PBE (216 sites) and PyCCE gives a diamond NV⁻ centre in a 1.1% ¹³C nuclear spin bath an a_iso(¹³C) at C1 of 119 MHz, an expected number of nuclear memories per defect of 0.386, a T2* (Ramsey) of 1.53 µs and a T_2 (Hahn echo) of 0.901 ms. DFT-r2SCAN predicts that potarite (PdHg) has a density ρ of 14.57 g cm⁻³, a decomposition energy (negative if stable) of -24 meV/atom, a crystal binding energy relative to isolated atoms of 2.51 eV/atom and a total density of states (TDOS) at E_F of 0.25 per eV per atom. In experiments on it, the density is 15.09 g/cm³ (potarite, calculated from cell, X-ray).